First-principles data

1. BiSr₄Sb in Cmmm: rev-vdW-DF2 (remark: doubtful: it includes the strain energy of another functional's geometry) energy relative to the I4mm order 0.225 meV/atom
2. BaSrTi₂O₆ (BST50) in P4/mmm, P4/mmm configuration, 33% heteroatomic pairs: rigid-ion Morse (force field) (remark: doubtful) energy relative to the I4mm order -5.665 meV/atom
3. In₂Sc₂YN₅ in I4/mmm: DFT (PBE) energy relative to the I4mm order -9.109 meV/atom